compound & symmetry & case & method & result \\
\hline
Ag3Al & Cmmm, orthorhombic & - & hybrid DFT (HSE06) & electronic density of states near the Fermi level (within about 0.2 eV) 0.243 states/eV per atom; mean carrier speed at the Fermi energy 11.05 10⁵ m/s \\
ZrRuFeSn & F-43m, cubic & - & DFT (PBEsol) & electronic density of states near the Fermi level (within about 0.2 eV) 0.176 states/eV per atom; mean carrier speed at the Fermi energy 2.049 10⁵ m/s \\
Mo3N & R-3c, rhombohedral & - & DFT (PBEsol) & electronic density of states near the Fermi level (within about 0.2 eV) 0.711 states/eV per atom \\
Ga2AlPSb2 & P3m1 & -1% biaxial strain in the (10-10) plane & SCAN & electronic density of states near the Fermi level (within about 0.2 eV) 0.034 states/eV per atom \\
Pd2Ni3In3 & P-62m, hexagonal & - & SCAN & electronic density of states near the Fermi level (within about 0.2 eV) 0.475 states/eV per atom \\
PtSi4C4Sn & P3m1, trigonal & biaxially strained by +1.5% in the (11-20) plane & TM & electronic density of states near the Fermi level (within about 0.2 eV) 0.168 states/eV per atom; E_strained − E_unstrained 6.818 meV atom⁻¹; direction-averaged in-plane stress σ_ip (positive for tension) 5.975 GPa \\
Ta2NiIrPt2Zn2 & C222, orthorhombic & biaxially strained by +1.6% in the (001) plane & DFT-LDA & electronic density of states near the Fermi level (within about 0.2 eV) 0.605 states/eV per atom; E_strained − E_unstrained 10.69 meV atom⁻¹; direction-averaged in-plane stress σ_ip (positive for tension) 7.395 GPa \\
Ru2Si3 & P63/mmc & - & DFT (PBEsol) & electronic density of states near the Fermi level (within about 0.2 eV) 0.519 states/eV per atom \\
CrB2 & R-3m, rhombohedral & - & HSE12s+SOC & electronic density of states near the Fermi level (within about 0.2 eV) 0.208 states/eV per atom \\
PdAg7 & Fm-3m & - & MS-PBEl & electronic density of states near the Fermi level (within about 0.2 eV) 0.241 states/eV per atom \\
BSe & Fm-3m & - & rev-vdW-DF2 & electronic density of states near the Fermi level (within about 0.2 eV) 0.267 states/eV per atom; mean carrier speed at the Fermi energy 14.35 10⁵ m/s; energy difference ΔE with respect to the R-3m phase 1045 meV atom⁻¹ \\
Sr2Au2CoO2S2 & I4/mmm & - & DFT (r2SCAN) & electronic density of states near the Fermi level (within about 0.2 eV) 0.140 states/eV per atom; DOS spin polarization near E_F -32.68 %; maximum spin magnetic moment on a single atom 2.422 Bohr magnetons \\